Computed values

We ran DFT (PBEsol) on Cs3KI4 (Cmmm, orthorhombic) (remark: without LO-TO splitting) and found that its highest optical phonon frequency at Γ is 90 cm-1.
We ran SevenNet-l3i5 (machine-learned potential) on ZrFeS2 (Pmma) (remark: not the ground state; without LO-TO splitting) and found that its highest optical phonon frequency at Γ is 316 cm-1.
We ran PET-OMat-S (machine-learned potential) on Cd2CaAsSb (P3m1, trigonal) (remark: without LO-TO splitting) and found that its highest optical phonon frequency at Γ is 167 cm-1.
When Hg3AuCa (I4mm, tetragonal) is calculated with DFT (PBEsol) (remark: without LO-TO splitting), the highest optical phonon frequency at Γ is 143 cm-1.
We ran r2SCAN+D3(BJ) on octafluoronaphthalene (C10F8) (P = 1 GPa) (remark: without LO-TO splitting) and found that its highest optical phonon frequency at Γ is 1692 cm-1.
We ran DFT (PBEsol) on α-V2Mg2O7 (uniaxial [010] strain of -3%) (remark: without LO-TO splitting) and found that its highest optical phonon frequency at Γ is 997 cm-1.
When CuMn5Pt6 (C2/m, monoclinic) is calculated with DFT (PBEsol) (remark: not the ground state; without LO-TO splitting), the highest optical phonon frequency at Γ is 271 cm-1.
We ran SevenNet-l3i5 (machine-learned potential) on Co6WTa5 (Immm, orthorhombic) (remark: without LO-TO splitting) and found that its highest optical phonon frequency at Γ is 263 cm-1.
We ran Stillinger-Weber (force field) on Zn2Cd2SeTe3 (P3m1, trigonal) (remark: without LO-TO splitting) and found that its highest optical phonon frequency at Γ is 290 cm-1.
When V6SnPb (Pm-3) is calculated with hybrid DFT (HSE06) (remark: without LO-TO splitting), the highest optical phonon frequency at Γ is 265 cm-1.
We ran SevenNet-0 (machine-learned potential) on Y6Al2CN (P4/mmm) (remark: without LO-TO splitting) and found that its highest optical phonon frequency at Γ is 465 cm-1.
When Sn4ReNb3W4 (Amm2, orthorhombic) is calculated with PET-OMat-S (machine-learned potential) (remark: without LO-TO splitting), the highest optical phonon frequency at Γ is 220 cm-1.